DFT results

* Na₂BSO₄F₃ [#2], nitrogen substitutional on oxygen (N_O) (site 2 of 4), dopant: N, 12.5%: r2SCAN+D3(BJ) net magnetic moment of the simulation cell (spin only) 1 μB, maximum spin magnetic moment on a single atom 0.523 μB